Calculated properties

We ran MACE-MPA-0 (machine-learned potential) on CoIn₂Si₂ (C2/m) and found that its Hill shear modulus is 28.98 GPa, its polycrystalline Young's modulus (Hill) is 77.50 GPa, its Poisson's ratio (Voigt–Reuss–Hill average) is 0.337, its isotropic aggregate V_P is 4.231 km s⁻¹, its transverse acoustic velocity v_T in polycrystalline form is 2.098 km s⁻¹ and its elastic-constant Debye temperature T_D is 270.6 K.
When HfSi3C4 (P-43m) (Imm2 order with 50% unlike pairs) is calculated with GFN1-xTB (tight binding), the Hill shear modulus is 75.73 GPa, the polycrystalline Young's modulus (Hill) is 198.4 GPa, the highest Γ-point phonon frequency of the simulation cell is 735.2 cm⁻¹, the relative energy vs. Amm2 ordering is -11.40 meV/atom, the Poisson's ratio (Voigt–Reuss–Hill average) is 0.310 and the isotropic aggregate V_P is 7.255 km s⁻¹.
We ran PET-OMat-S (machine-learned potential) on Ta₂W₇ (P-3m1) and found that its Hill shear modulus is 112.2 GPa, its polycrystalline Young's modulus (Hill) is 295.9 GPa, its second-order elastic constant C11 is 417.4 GPa, its second-order elastic constant C12 is 194.4 GPa, its second-order elastic constant C13 is 201.5 GPa and its second-order elastic constant C33 is 409.9 GPa.
When LiBa₄Nb₃O₁₂ (Im-3m) is calculated with SevenNet-0 (machine-learned potential), the Hill shear modulus is 71.65 GPa, the polycrystalline Young's modulus (Hill) is 179.7 GPa, the second-order elastic constant C11 is 211.1 GPa, the second-order elastic constant C12 is 76.90 GPa, the second-order elastic constant C44 is 74.85 GPa and the Poisson's ratio (Voigt–Reuss–Hill average) is 0.254.
When Mg₂HgZnS₄ (R3m) is calculated with MACE-MPA-0 (machine-learned potential), the Hill shear modulus is 20.34 GPa, the polycrystalline Young's modulus (Hill) is 54.40 GPa, the second-order elastic constant C11 is 88.32 GPa, the second-order elastic constant C12 is 42.10 GPa, the second-order elastic constant C13 is 35.87 GPa and the second-order elastic constant C33 is 97.16 GPa.
When Mg₂Sn₂HgTe₅ (Cm) is calculated with PET-OMAD-S (machine-learned potential), the Hill shear modulus is 21.69 GPa, the polycrystalline Young's modulus (Hill) is 56.33 GPa, the Poisson's ratio (Voigt–Reuss–Hill average) is 0.299, the isotropic aggregate V_P is 3.371 km s⁻¹, the transverse acoustic velocity v_T in polycrystalline form is 1.806 km s⁻¹ and the elastic-constant Debye temperature T_D is 197.5 K.
We ran PET-OMAD-S (machine-learned potential) on Ag2Al (Cmcm) and found that its Hill shear modulus is 38.40 GPa, its polycrystalline Young's modulus (Hill) is 103.0 GPa, its Poisson's ratio (Voigt–Reuss–Hill average) is 0.341, its isotropic aggregate V_P is 4.361 km s⁻¹, its transverse acoustic velocity v_T in polycrystalline form is 2.140 km s⁻¹ and its elastic-constant Debye temperature T_D is 283.8 K.
We ran PET-OMat-S (machine-learned potential) on RbCrTe₂ (C2/c) and found that its Hill shear modulus is 3.80 GPa, its polycrystalline Young's modulus (Hill) is 10.06 GPa, its highest Γ-point phonon frequency of the simulation cell is 237.6 cm⁻¹, its Poisson's ratio (Voigt–Reuss–Hill average) is 0.325, its isotropic aggregate V_P is 1.852 km s⁻¹ and its transverse acoustic velocity v_T in polycrystalline form is 0.943 km s⁻¹.
We ran PET-OMat-S (machine-learned potential) on Mg₃Zn₃S₄Te₂ (P3m1) and found that its Hill shear modulus is 20.12 GPa, its polycrystalline Young's modulus (Hill) is 53.03 GPa, its second-order elastic constant C11 is 75.31 GPa, its second-order elastic constant C12 is 34.69 GPa, its second-order elastic constant C13 is 29.50 GPa and its second-order elastic constant C33 is 100.2 GPa.
When TiMoTaO₆ (P-31c) is calculated with SevenNet-0 (machine-learned potential), the Hill shear modulus is 61.30 GPa, the polycrystalline Young's modulus (Hill) is 163.5 GPa, the second-order elastic constant C11 is 290.2 GPa, the second-order elastic constant C12 is 157.0 GPa, the second-order elastic constant C13 is 118.7 GPa and the second-order elastic constant C33 is 175.3 GPa.
When Zr₂AuGa₃ (R-3m) is calculated with PET-OMat-S (machine-learned potential), the Hill shear modulus is 64.64 GPa, the polycrystalline Young's modulus (Hill) is 163.9 GPa, the second-order elastic constant C11 is 201.6 GPa, the second-order elastic constant C12 is 64.63 GPa, the second-order elastic constant C13 is 77.91 GPa and the second-order elastic constant C33 is 215.7 GPa.
When ZnIn₂PbAs₄ (I-42m) is calculated with GGA-PBEsol, the Hill shear modulus is 25.57 GPa, the polycrystalline Young's modulus (Hill) is 66.40 GPa, the second-order elastic constant C11 is 76.16 GPa, the second-order elastic constant C12 is 43.94 GPa, the second-order elastic constant C13 is 43.83 GPa and the second-order elastic constant C33 is 78.81 GPa.
We ran GGA-PBEsol on NaCuI₆ (P-1) (at the lattice parameters of NaAuI₆) and found that its Hill shear modulus is 3.83 GPa, its polycrystalline Young's modulus (Hill) is 9.55 GPa, its Poisson's ratio (Voigt–Reuss–Hill average) is 0.247, its isotropic aggregate V_P is 1.635 km s⁻¹ and its transverse acoustic velocity v_T in polycrystalline form is 0.948 km s⁻¹.
We ran MACE-MPA-0 (machine-learned potential) on PtCu₆Al₇ (P2/m) (remark: doubtful: it relaxed to a cell whose proportions differ from the given one's by over 8%) and found that its Hill shear modulus is 35.28 GPa, its polycrystalline Young's modulus (Hill) is 96.94 GPa, its Poisson's ratio (Voigt–Reuss–Hill average) is 0.374, its isotropic aggregate V_P is 5.111 km s⁻¹, its transverse acoustic velocity v_T in polycrystalline form is 2.294 km s⁻¹ and its elastic-constant Debye temperature T_D is 323.2 K.
When Ag₅Cu (P4/mmm) is calculated with MACE-MPA-0 (machine-learned potential), the Hill shear modulus is 27.61 GPa, the polycrystalline Young's modulus (Hill) is 74.90 GPa, the second-order elastic constant C11 is 130.2 GPa, the second-order elastic constant C12 is 51.15 GPa, the second-order elastic constant C13 is 79.62 GPa and the second-order elastic constant C33 is 101.8 GPa.
We ran GGA-PBEsol on NiMoF₆ (R-3) and found that its Hill shear modulus is 27.06 GPa, its polycrystalline Young's modulus (Hill) is 63.33 GPa, its second-order elastic constant C11 is 56.69 GPa, its second-order elastic constant C12 is -0.27 GPa, its second-order elastic constant C13 is 29.94 GPa and its second-order elastic constant C33 is 90.11 GPa.
When MnAu₆Zn (C2/m) is calculated with MACE-MPA-0 (machine-learned potential), the Hill shear modulus is 18.66 GPa, the polycrystalline Young's modulus (Hill) is 53.31 GPa, the Poisson's ratio (Voigt–Reuss–Hill average) is 0.428, the isotropic aggregate V_P is 3.087 km s⁻¹, the transverse acoustic velocity v_T in polycrystalline form is 1.094 km s⁻¹ and the elastic-constant Debye temperature T_D is 143.0 K.
When Cr₃Nb₇ (C2/m) is calculated with SevenNet-l3i5 (machine-learned potential) (remark: doubtful: it relaxed to a cell whose proportions differ from the given one's by over 8%), the Hill shear modulus is 36.74 GPa, the polycrystalline Young's modulus (Hill) is 102.8 GPa, the Poisson's ratio (Voigt–Reuss–Hill average) is 0.399, the isotropic aggregate V_P is 5.240 km s⁻¹, the transverse acoustic velocity v_T in polycrystalline form is 2.147 km s⁻¹ and the elastic-constant Debye temperature T_D is 282.5 K.
When FeRuGa (P1) is calculated with MACE-MPA-0 (machine-learned potential), the Hill shear modulus is 51.08 GPa, the polycrystalline Young's modulus (Hill) is 139.2 GPa, the highest Γ-point phonon frequency of the simulation cell is 252.9 cm⁻¹, the relative energy vs. Amm2 ordering is 16.67 meV/atom, the Poisson's ratio (Voigt–Reuss–Hill average) is 0.363 and the isotropic aggregate V_P is 5.035 km s⁻¹.
We ran EAM (force field) on CoAg₄Cu₃ (P3m1) and found that its Hill shear modulus is 35.55 GPa, its polycrystalline Young's modulus (Hill) is 97.01 GPa, its second-order elastic constant C11 is 172.2 GPa, its second-order elastic constant C12 is 106.2 GPa, its second-order elastic constant C13 is 82.41 GPa and its second-order elastic constant C33 is 187.1 GPa.
We ran MACE-MPA-0 (machine-learned potential) on Na₂CdPbO₄ (P2/m) and found that its Hill shear modulus is 37.28 GPa, its polycrystalline Young's modulus (Hill) is 95.54 GPa, its Poisson's ratio (Voigt–Reuss–Hill average) is 0.281, its isotropic aggregate V_P is 4.348 km s⁻¹, its transverse acoustic velocity v_T in polycrystalline form is 2.398 km s⁻¹ and its elastic-constant Debye temperature T_D is 332.1 K.
We ran PET-OMat-S (machine-learned potential) on Sr₃NbN₃ (Cmcm) (at the lattice parameters of Ca₃NbN₃) and found that its Hill shear modulus is 50.26 GPa, its polycrystalline Young's modulus (Hill) is 132.7 GPa, its Poisson's ratio (Voigt–Reuss–Hill average) is 0.320, its isotropic aggregate V_P is 5.899 km s⁻¹, its transverse acoustic velocity v_T in polycrystalline form is 3.037 km s⁻¹ and its elastic-constant Debye temperature T_D is 391.3 K.
When MgCr₅S₈ (F-43m) is calculated with MACE-MPA-0 (machine-learned potential), the Hill shear modulus is 25.04 GPa, the polycrystalline Young's modulus (Hill) is 67.84 GPa, the second-order elastic constant C11 is 101.8 GPa, the second-order elastic constant C12 is 65.70 GPa, the second-order elastic constant C44 is 31.19 GPa and the Poisson's ratio (Voigt–Reuss–Hill average) is 0.354.
We ran PET-OMat-S (machine-learned potential) on Sr4PdCuZn2 (P-62m) and found that its Hill shear modulus is 15.95 GPa, its polycrystalline Young's modulus (Hill) is 40.64 GPa, its highest Γ-point phonon frequency of the simulation cell is 190.5 cm⁻¹, its relative energy vs. P-6m2 ordering is -4.917 meV/atom, its Poisson's ratio (Voigt–Reuss–Hill average) is 0.274 and its isotropic aggregate V_P is 3.595 km s⁻¹.
When LiVC2O6 (R-3) is calculated with PET-OMat-S (machine-learned potential), the Hill shear modulus is 41.31 GPa, the polycrystalline Young's modulus (Hill) is 103.8 GPa, the second-order elastic constant C11 is 187.1 GPa, the second-order elastic constant C12 is 49.22 GPa, the second-order elastic constant C13 is 25.02 GPa and the second-order elastic constant C33 is 102.5 GPa.
When LiCr2IO6 (R3) is calculated with PET-OMat-S (machine-learned potential), the Hill shear modulus is 57.23 GPa, the polycrystalline Young's modulus (Hill) is 146.4 GPa, the second-order elastic constant C11 is 208.7 GPa, the second-order elastic constant C12 is 96.11 GPa, the second-order elastic constant C13 is 67.26 GPa and the second-order elastic constant C33 is 142.7 GPa.
We ran LDA on CsBiSe₂ (R3m) and found that its Hill shear modulus is 19.97 GPa, its polycrystalline Young's modulus (Hill) is 51.18 GPa, its second-order elastic constant C11 is 59.92 GPa, its second-order elastic constant C12 is 25.50 GPa and its second-order elastic constant C13 is 27.29 GPa.
When Lu₂ScAlO₆ (C2/m) is calculated with MACE-MPA-0 (machine-learned potential), the Hill shear modulus is 38.36 GPa, the polycrystalline Young's modulus (Hill) is 107.0 GPa, the Poisson's ratio (Voigt–Reuss–Hill average) is 0.395, the isotropic aggregate V_P is 5.389 km s⁻¹, the transverse acoustic velocity v_T in polycrystalline form is 2.244 km s⁻¹ and the elastic-constant Debye temperature T_D is 336.9 K.
We ran PET-MAD-S 1.6 (machine-learned potential) on Cu₂HgSiSe₂Te₂ (Aem2) and found that its Hill shear modulus is 20.22 GPa, its polycrystalline Young's modulus (Hill) is 54.00 GPa, its highest Γ-point phonon frequency of the simulation cell is 358.8 cm⁻¹, its relative energy vs. Fmm2 ordering is 24.25 meV/atom, its Poisson's ratio (Voigt–Reuss–Hill average) is 0.336 and its isotropic aggregate V_P is 3.604 km s⁻¹.
We ran SevenNet-l3i5 (machine-learned potential) on BaAl₂GeO₆ (R-3) and found that its Hill shear modulus is 50.77 GPa, its polycrystalline Young's modulus (Hill) is 131.4 GPa, its second-order elastic constant C11 is 269.6 GPa, its second-order elastic constant C12 is 82.12 GPa, its second-order elastic constant C13 is 27.42 GPa and its second-order elastic constant C33 is 178.6 GPa.
We ran AM05 on Ge₃SeTe₂ (Immm) and found that its Hill shear modulus is 40.96 GPa, its polycrystalline Young's modulus (Hill) is 97.12 GPa, its Poisson's ratio (Voigt–Reuss–Hill average) is 0.186, its isotropic aggregate V_P is 4.184 km s⁻¹ and its transverse acoustic velocity v_T in polycrystalline form is 2.600 km s⁻¹.
We ran PET-OMAD-S (machine-learned potential) on Mo₃Pd₂ (I4/mmm) and found that its Hill shear modulus is 36.34 GPa, its polycrystalline Young's modulus (Hill) is 103.9 GPa, its second-order elastic constant C11 is 443.7 GPa, its second-order elastic constant C12 is 131.9 GPa, its second-order elastic constant C13 is 177.3 GPa and its second-order elastic constant C33 is 369.6 GPa.